| crystal | symmetry | functional | calculated E_g^dir [eV] |
|---|---|---|---|
| Cs2B2ZrO6 | R-3m | DFT-LDA | 3.372 |